Computed values

zeta-Cu10Sn3 [P63/m, No. 176] was studied in r2SCAN-L (remark: doubtful: it includes the strain energy of another functional's geometry), where its formation energy equals 0.04 eV per atom.

Within rev-vdW-DF2, intermetallic Ca2Pd2Cu [Immm, No. 71] (remark: doubtful: it includes the strain energy of another functional's geometry) is found to have a formation energy of -0.59 eV per atom.

intermetallic ScRh4Ga3 [R-3m, No. 166] was studied in r2SCAN meta-GGA, where its formation energy equals -0.90 eV per atom.

Within vdW-DF2, MoCoGa [I4mm] (remark: doubtful: it includes the strain energy of another functional's geometry) is found to have a formation energy of 0.08 eV per atom.

scheelite-type zirconium germanate was studied in r2SCAN meta-GGA, where its formation energy equals -2.80 eV per atom.

Within TPSS, In2AlPAs2 [I-4m2, No. 119] (remark: doubtful: it includes the strain energy of another functional's geometry) is found to have a formation energy of -0.28 eV per atom.

intermetallic Sc2Cu2Sn [P4/mbm, No. 127] was studied in DFT-LDA (remark: doubtful: it includes the strain energy of another functional's geometry), where its formation energy equals -0.46 eV per atom.

the tantalum telluride Ta5Te2 [I4/mmm, No. 139] was studied in rMS-RPBEl (remark: doubtful: it includes the strain energy of another functional's geometry), where its formation energy equals -0.18 eV per atom.

the cadmium mercury oxide Cd2HgO3 [Imm2, No. 44] was studied in r2SCAN meta-GGA, where its formation energy equals -0.85 eV per atom.

LaFe2PN [Cmcm, No. 63] was studied in r2SCAN meta-GGA, where its formation energy equals -0.69 eV per atom.

Within MS-PBEl, the zirconium niobium silicide ZrNbSi [Pnma, No. 62] (remark: doubtful: it includes the strain energy of another functional's geometry) is found to have a formation energy of -0.75 eV per atom.

Within DFT (PBEsol), Na3Ba3As2Bi [P-62m] is found to have a formation energy of -0.85 eV per atom.

Within OFR2, Bi4SeTe5 [Imm2, No. 44] (remark: doubtful: it includes the strain energy of another functional's geometry) is found to have a formation energy of -0.08 eV per atom.

Within BLYP, intermetallic Co7Pd4Ni5 [Pmm2, No. 25] (remark: doubtful: it includes the strain energy of another functional's geometry) is found to have a formation energy of 0.13 eV per atom.

intermetallic Nb3Al8 [C2/m, No. 12] was studied in r2SCAN meta-GGA, where its formation energy equals -0.39 eV per atom.

Sr2Te3Se3 [Cm, No. 8] was studied in r2SCAN meta-GGA, where its formation energy equals -1.07 eV per atom.

Within PET-OMat-S (machine-learned potential), intermetallic Nb2Cu3Al [P63/mmc, No. 194] is found to have a formation energy of -0.14 eV per atom.

Within HSE06 hybrid DFT, Sr6SeTe5 [C2/m] is found to have a formation energy of -2.00 eV per atom.

Within rMS-RPBEl, Ag2SeO4 [Fddd] (remark: doubtful: it includes the strain energy of another functional's geometry) is found to have a formation energy of -0.27 eV per atom. In experiments on Ag2SeO4 (Fddd), the formation enthalpy is -431 kJ/mol (orthorhombic, 298 K).

Within HSE06 hybrid DFT, intermetallic NbRu4CuAl4 [Amm2, No. 38] (remark: doubtful: it includes the strain energy of another functional's geometry) is found to have a formation energy of -0.78 eV per atom.

intermetallic Pd2AgZn [P4/mmm, No. 123] was studied in DFT-LDA (remark: doubtful: it includes the strain energy of another functional's geometry), where its formation energy equals -0.33 eV per atom.

Within DFT (PBEsol), intermetallic HfPd4Au4 [I4/mmm, No. 139] is found to have a formation energy of -0.46 eV per atom.

Within PET-OMat-S (machine-learned potential), Ce6CoSn2 [P-62m] is found to have a formation energy of -0.35 eV per atom.

Within DFT-LDA, Ga2Al2Sb3P [Pm, No. 6] is found to have a formation energy of -0.19 eV per atom.

Within HSE06 hybrid DFT, the cesium silver lead bromide Cs2AgPbBr6 [I4/m, No. 87] is found to have a formation energy of -1.25 eV per atom.

intermetallic Mg3Y3RhPd2 [P-62m, No. 189] was studied in SevenNet-l3i5 (machine-learned potential), where its formation energy equals -0.68 eV per atom.

Within vdW-DF3-opt2, HfTaTeSSe2 [C2/m, No. 12] (remark: doubtful: it includes the strain energy of another functional's geometry) is found to have a formation energy of -1.00 eV per atom.

Within DFT (PBEsol), ZrRh8Sb2 [Immm] is found to have a formation energy of -0.37 eV per atom.

Within SevenNet-0 (machine-learned potential), KRuTeO6 [P312, No. 149] (remark: not the ground state) is found to have a formation energy of -1.19 eV per atom.

YBiO4 [I41/amd] was studied in HSE06 hybrid DFT, where its formation energy equals -1.90 eV per atom.

Within DFT (PBEsol), intermetallic Pd6AgAlGa [Fmm2, No. 42] is found to have a formation energy of -0.48 eV per atom.

Within DFT (PBEsol), Mn2CoPd3Ni9 [Cm] is found to have a formation energy of 0.07 eV per atom.